Computed values

| Compound | Symmetry | System | Method | Remark | Result |
|---|---|---|---|---|---|
| Sr<sub>2</sub>HfS<sub>4</sub> | Pbam | +1% uniaxial strain along [010], other dimensions held | r²SCAN | without LO-TO splitting | highest Γ-point phonon frequency 335 cm⁻¹ |
| Li<sub>4</sub>CaP<sub>2</sub> | R-3m | - | PET-OMat-S+D3(BJ) (machine-learned potential) | - | V/N 15 Å^3/atom |
| Sn2SSe | C2/m | - | r²SCAN | - | V/N 26 Å^3/atom |
| Zn3CdSSe2Te | P1 | +1.6% uniaxial strain along [001] | r²SCAN | - | largest Zn–ligand distance in the first coordination shell 2.620 Å; mean transverse normal strain -0.474 % |